Computed values

Formula  Case  Theory  Theoretical thin-slab band gap including surface states before the reaction [eV]  Slab HOMO energy vs. vacuum before reaction [eV]  E_LUMO of the slab vs. vacuum (before the step) [eV]  Theoretical E_LUMO − E_HOMO of the thin slab after the step (surface states counted, any volatile product removed) [eV]  Energy of the slab's highest occupied state with respect to vacuum after reaction and desorption of any gaseous byproduct [eV]  Slab LUMO energy relative to vacuum after the reaction step (any gaseous product removed) [eV]
SiO2(101) (α-cristobalite, 4.9 single silanols/nm²)  reaction Zr-O-H* + SiH3(NiPr2) → Zr-O-SiH3* + HNiPr2 (next cycle's ligand exchange; following O-H* + ZrCl4 → O-ZrCl3* + HCl and then O-ZrCl3* + H2O → O-ZrCl2(OH)* + HCl and then O-ZrCl2(OH)* + H2O → O-ZrCl(OH)2* + HCl and then O-ZrCl(OH)2* + H2O → O-Zr(OH)3* + HCl; the grafted Zr is bonded to one O and one OH of the surface), 1.63 nm² cell  HSE06-D3(BJ)//r2SCAN+rVV10  7.47  -8.60  -1.13  7.03  -8.21  -1.18